DFT results

Ba2RhPt3Ge4 (space group No. 115)
functional: DFT (r2SCAN)
remark: elastically unstable
elastic constant (C11): 145 GPa
elastic constant (C12): 50.7 GPa
elastic constant (C13): 69.2 GPa
elastic constant (C33): 90.6 GPa
elastic constant (C44): 51.9 GPa
elastic constant (C66): -7.9 GPa

Pd2Pt9Zn (space group No. 123)
functional: DFT (r2SCAN)
electrons per atom (filled shells, Pd 4d): 9.3
band centre from the Fermi level (filled shells, Pd 4d): -2.79 eV
electrons per atom (filled shells, Pt 5d): 9.0
band centre from the Fermi level (filled shells, Pt 5d): -3.31 eV
electrons per atom (filled shells, Zn 3d): 10
band centre from the Fermi level (filled shells, Zn 3d): -7.15 eV

C4H5O4NS (space group No. 2)
functional: r²SCAN+rVV10
mean Bader charge (C): 0.48 e
mean Bader charge (H): 0.19 e
mean Bader charge (O): -1.29 e
mean Bader charge (N): -1.51 e
mean Bader charge (S): 3.84 e

SrInGe (space group C2/m)
functional: DFT (r2SCAN)
mean Bader charge (Sr): 1.35 e
mean Bader charge (In): -0.14 e
mean Bader charge (Ge): -1.21 e

GdTiSbO6 (space group No. 149)
functional: DFT (r2SCAN)
magnetisation: 0.71 T

α-MnO2
functional: r²SCAN+U
mean spins with what they induce (Mn): 3 μB

Rb2Cu2MnS4 (space group P42/mcm)
functional: DFT (r2SCAN)
site moments (Cu): -0.13 μB
site moments (Mn): 3.17 μB
site moments (S): -0.06 μB

Ba8AgGa2 (space group No. 12)
functional: DFT (r2SCAN)
mean spins within spheres (Ga): 0.04 μB

BiMgFeO5 (space group No. 14)
functional: r²SCAN+U
electrons per atom (filled shells, Bi 6s): 1.0
band centre from the valence band top (filled shells, Bi 6s): -9.16 eV
electrons per atom (filled shells, Bi 6p): 1.1
band centre from the valence band top (filled shells, Bi 6p): -4.23 eV
electrons per atom (filled shells, Fe 3d): 5.7
band centre from the valence band top (filled shells, Fe 3d): -5.42 eV

CaRh6In5 (space group No. 65)
functional: DFT (r2SCAN)
remark: metallic, and in good metals electrons carry most of the heat
bulk over shear modulus: 2.18
longitudinal sound speed: 4.89 km/s
transverse sound speed: 2.61 km/s
mean sound speed: 2.91 km/s
Debye temperature: 338 K
minimum lattice thermal conductivity: 0.86 W/(m K)

Ba2H2BrCl (space group P4mm)
functional: DFT (r2SCAN)
r2SCAN gap without the coupling: 3.69 eV

GaTiI4 (space group No. 12)
functional: hybrid DFT (HSE06)
computed band gap: 0.8 eV